1T-hafnium disulfide, 2D sheet, 2 ML
functional: r²SCAN+D3(BJ)
cleavage energy E_cl: 0.35 J/m2